First-principles data

Ag2CdGeSe3Te (Cm), (010) surface, 4.2 Å film; DFT-HSE06; theoretical band-gap energy 2.5 eV
Ta₃NbC₂N₂ (P6̄m2); HSE03; theoretical band-gap energy 0.0 eV
Pd₂NiTe₂(010) surface (Ibam), 22.5 Å slab; DFT-HSE06; theoretical band-gap energy 0.0 eV
CuSnSbSe₃(110) surface (P2₁/m), 10.7 Å slab; DFT-PBEsol; theoretical band-gap energy 0.7 eV